Calculated properties

compound & symmetry & system & functional & remark & result \\
\hline
rock-salt titanium carbide & - & Ca on the Ti site, substituted fraction x = 1/16 & r2SCAN meta-GGA & - & lattice constant a 4.368 Å; average bond length at the dopant site (6 nearest neighbors) 2.299 Å; relative change in volume per atom 2.841 % \\
Ag2KRbTe2(11-20) surface & P-3m1 & thickness t = 11.8 Å & r2SCAN+D4 & doubtful: it includes the strain energy of another functional's geometry & E_surf 0.40 J m-2 \\
Ti7Al6 & R-3m & neutral Ti vacancy (6-fold site), 52-atom cell & r2SCAN meta-GGA & doubtful: the result may have an error that comes from the set-up or the analysis & mean outward relaxation of the nearest neighbours around the defect -0.142 Å \\
Cu2CoRu & P4/mmm & - & r2SCAN meta-GGA & - & electronic DOS in a window of about ±0.4 eV centered on the Fermi energy 0.734 states/eV per atom; spin polarization near the Fermi level -12.48 %; largest atomic spin magnetic moment 2.030 μB \\